First-principles data

compound; case; method; remark; result
gaseous LaH(vinyl)2; name: hydridodivinyllanthanum; CCSD(T)//ωB97X-D3(BJ); not checked against measurements; "ionization energy without geometry relaxation 8.34 eV; adiabatic ionisation energy to the rearranged cation 5.06 eV; E(neutral) − E(anion) with both at the neutral equilibrium geometry 0.47 eV; EA_ad 0.60 eV; vertical detachment energy (VDE) of the anion 0.68 eV"
gaseous AlCl(NEtMe); name: chloro(ethylmethylamido)aluminium; ωB97M-V//ωB97X-D3(BJ); not checked against measurements; "ionization energy without geometry relaxation 7.73 eV; adiabatic ionisation energy to the rearranged cation 6.45 eV; E(neutral) − E(anion) with both at the neutral equilibrium geometry 1.23 eV; EA_ad 1.86 eV; vertical detachment energy (VDE) of the anion 2.28 eV"
gaseous Hf(SH)4; name: tetrakis(sulfanyl)hafnium; PBE0-D3(BJ)//ωB97X-D3(BJ); not checked against measurements; "ionization energy without geometry relaxation 9.49 eV; adiabatic IP 9.00 eV; E(neutral) − E(anion) with both at the neutral equilibrium geometry 0.70 eV; EA_ad 1.25 eV; vertical detachment energy (VDE) of the anion 1.66 eV"
gaseous HfCl3(NC4H8); name: trichloro(pyrrolidino)hafnium; PBE0-D3(BJ)//ωB97X-D3(BJ); not checked against measurements; "ionization energy without geometry relaxation 8.81 eV; adiabatic IP 8.09 eV; EA_ad 0.57 eV; vertical detachment energy (VDE) of the anion 1.65 eV"
gaseous VO(OH)3; name: trihydroxooxovanadium; ωB97M-V//ωB97X-D3(BJ); not checked against measurements; "ionization energy without geometry relaxation 11.55 eV; adiabatic IP 11.05 eV"
gaseous CH3CF=CH2; name: 2-fluoropropene; PBE0-D3(BJ)//ωB97X-D3(BJ); -; "ionization energy without geometry relaxation 9.74 eV; adiabatic IP 9.32 eV"
gaseous NbF4; name: niobium tetrafluoride; r2SCAN-D4//ωB97X-D3(BJ); not checked against measurements; "ionization energy without geometry relaxation 8.71 eV; adiabatic IP 8.00 eV; E(neutral) − E(anion) with both at the neutral equilibrium geometry 0.36 eV; EA_ad 1.33 eV; vertical detachment energy (VDE) of the anion 2.13 eV"
gaseous SiF3(hfac); name: trifluoro(hexafluoroacetylacetonato)silane; ωB97M-V//ωB97X-D3(BJ); not checked against measurements; "ionization energy without geometry relaxation 11.11 eV; adiabatic ionisation energy to the rearranged cation 10.45 eV; E(neutral) − E(anion) with both at the neutral equilibrium geometry 1.57 eV; EA_ad 2.80 eV; vertical detachment energy (VDE) of the anion 3.41 eV"
gaseous SiH3OO; name: silylperoxyl radical; CCSD(T)//ωB97X-D3(BJ); not checked against measurements; "ionization energy without geometry relaxation 10.54 eV; E(neutral) − E(anion) with both at the neutral equilibrium geometry 1.16 eV; adiabatic electron affinity (rearranged anion) 2.75 eV; anion vertical detachment energy (after anion rearrangement) 3.82 eV"
gaseous PtBr2(CO); name: dibromo(carbonyl)platinum; B2GP-PLYP-D3(BJ)//ωB97X-D3(BJ); not checked against measurements; "ionization energy without geometry relaxation 9.34 eV; adiabatic IP 9.30 eV; E(neutral) − E(anion) with both at the neutral equilibrium geometry 2.57 eV; EA_ad 3.21 eV; vertical detachment energy (VDE) of the anion 3.59 eV"
gaseous SiH2Br2; name: dibromosilane; ωB97M-V//ωB97X-D3(BJ); -; "ionization energy without geometry relaxation 10.83 eV; adiabatic IP 10.30 eV"
gaseous SnMe3(NSi2H6); name: (disilylamido)trimethyltin; r2SCAN-D4//ωB97X-D3(BJ); not checked against measurements; "ionization energy without geometry relaxation 8.39 eV; adiabatic IP 8.04 eV"
gaseous Ru(OH)4; name: tetrahydroxoruthenium; CCSD(T)//ωB97X-D3(BJ); not checked against measurements; "ionization energy without geometry relaxation 9.06 eV; adiabatic IP 8.69 eV; E(neutral) − E(anion) with both at the neutral equilibrium geometry 0.43 eV; EA_ad 2.69 eV; vertical detachment energy (VDE) of the anion 3.16 eV"
gaseous WEtCl5; name: pentachloro(ethyl)tungsten; PBE0-D3(BJ)//ωB97X-D3(BJ); not checked against measurements; "ionization energy without geometry relaxation 9.66 eV; adiabatic ionisation energy to the rearranged cation 7.24 eV; E(neutral) − E(anion) with both at the neutral equilibrium geometry 3.37 eV; EA_ad 3.65 eV; vertical detachment energy (VDE) of the anion 3.87 eV"
gaseous Si(NHSiMe3); name: (trimethylsilylamido)silicon; ωB97M-V//ωB97X-D3(BJ); not checked against measurements; "ionization energy without geometry relaxation 6.27 eV; adiabatic IP 5.91 eV"
gaseous Ge(dmamp)2; name: bis(1-dimethylamino-2-methyl-2-propoxo)germanium; PBE0-D3(BJ)//ωB97X-D3(BJ); not checked against measurements; "ionization energy without geometry relaxation 6.87 eV; adiabatic IP 6.17 eV"
gaseous Ga(hfac); name: (hexafluoroacetylacetonato)gallium; B2GP-PLYP-D3(BJ)//ωB97X-D3(BJ); not checked against measurements; "ionization energy without geometry relaxation 9.82 eV; adiabatic IP 9.02 eV; E(neutral) − E(anion) with both at the neutral equilibrium geometry 1.14 eV; EA_ad 1.74 eV; vertical detachment energy (VDE) of the anion 2.22 eV"
gaseous PtF; name: platinum monofluoride; B2GP-PLYP-D3(BJ)//ωB97X-D3(BJ); "not checked against measurements; includes a large, rough spin-orbit shift"; "ionization energy without geometry relaxation 10.05 eV; vertical detachment energy (VDE) of the anion 2.33 eV"
gaseous TiCpF3; name: (cyclopentadienyl)trifluorotitanium; ωB97M-V//ωB97X-D3(BJ); not checked against measurements; "ionization energy without geometry relaxation 9.95 eV; adiabatic IP 9.38 eV; E(neutral) − E(anion) with both at the neutral equilibrium geometry 0.54 eV; EA_ad 1.37 eV; vertical detachment energy (VDE) of the anion 2.00 eV"
gaseous InEt2; name: diethylindium; ωB97M-V//ωB97X-D3(BJ); not checked against measurements; "ionization energy without geometry relaxation 6.62 eV; adiabatic IP 5.68 eV; E(neutral) − E(anion) with both at the neutral equilibrium geometry 0.84 eV; EA_ad 1.27 eV; vertical detachment energy (VDE) of the anion 1.49 eV"
gaseous BH(NH2); name: amidohydridoboron; r2SCAN-D4//ωB97X-D3(BJ); not checked against measurements; "ionization energy without geometry relaxation 8.26 eV; adiabatic IP 7.11 eV"
gaseous MoO2(OEt); name: ethoxodioxomolybdenum; PBE0-D3(BJ)//ωB97X-D3(BJ); not checked against measurements; "ionization energy without geometry relaxation 8.85 eV; adiabatic IP 8.49 eV; E(neutral) − E(anion) with both at the neutral equilibrium geometry 1.47 eV; EA_ad 1.68 eV; vertical detachment energy (VDE) of the anion 1.79 eV"
gaseous In(OMe)2; name: dimethoxoindium; r2SCAN-D4//ωB97X-D3(BJ); not checked against measurements; "ionization energy without geometry relaxation 8.08 eV; adiabatic IP 7.52 eV; E(neutral) − E(anion) with both at the neutral equilibrium geometry 1.83 eV; EA_ad 2.41 eV; vertical detachment energy (VDE) of the anion 2.70 eV"
gaseous SiCl3(NH2); name: aminotrichlorosilane; ωB97M-V//ωB97X-D3(BJ); not checked against measurements; "ionization energy without geometry relaxation 10.72 eV; adiabatic IP 10.03 eV; EA_ad 0.30 eV; vertical detachment energy (VDE) of the anion 2.54 eV"
gaseous B(iPr)Cl2; name: dichloro(isopropyl)borane; B2GP-PLYP-D3(BJ)//ωB97X-D3(BJ); -; "ionization energy without geometry relaxation 10.77 eV; adiabatic IP 9.85 eV"
gaseous PbO; name: lead monoxide; PBE0-D3(BJ)//ωB97X-D3(BJ); not checked against measurements; "ionization energy without geometry relaxation 9.30 eV; adiabatic IP 8.96 eV; E(neutral) − E(anion) with both at the neutral equilibrium geometry 0.77 eV; EA_ad 0.86 eV; vertical detachment energy (VDE) of the anion 0.89 eV"
gaseous TeH(SH); name: hydrido(sulfanyl)tellurium; PBE0-D3(BJ)//ωB97X-D3(BJ); not checked against measurements; "ionization energy without geometry relaxation 8.86 eV; adiabatic IP 8.34 eV; E(neutral) − E(anion) with both at the neutral equilibrium geometry 0.16 eV; EA_ad 1.11 eV; vertical detachment energy (VDE) of the anion 2.00 eV"
gaseous IrF4; name: iridium tetrafluoride; B2GP-PLYP-D3(BJ)//ωB97X-D3(BJ); not checked against measurements; "ionization energy without geometry relaxation 12.35 eV; E(neutral) − E(anion) with both at the neutral equilibrium geometry 3.90 eV; EA_ad 4.22 eV; vertical detachment energy (VDE) of the anion 4.53 eV"
gaseous CrO2Me2; name: dimethyldioxochromium; r2SCAN-D4//ωB97X-D3(BJ); "not checked against measurements; the double hybrid and the other functionals disagree"; "ionization energy without geometry relaxation 10.73 eV; adiabatic ionisation energy to the rearranged cation 8.48 eV; vertical detachment energy (VDE) of the anion 2.62 eV"
gaseous BF2(OH); name: difluoro(hydroxy)borane; ωB97M-V//ωB97X-D3(BJ); not checked against measurements; "ionization energy without geometry relaxation 13.85 eV; adiabatic IP 12.87 eV"
gaseous ZnEt2; name: diethylzinc (DEZ); PBE0-D3(BJ)//ωB97X-D3(BJ); -; ionization energy without geometry relaxation 8.40 eV
gaseous AlMe2; name: dimethylaluminium; r2SCAN-D4//ωB97X-D3(BJ); not checked against measurements; "ionization energy without geometry relaxation 7.09 eV; E(neutral) − E(anion) with both at the neutral equilibrium geometry 0.44 eV; EA_ad 0.72 eV; vertical detachment energy (VDE) of the anion 0.94 eV"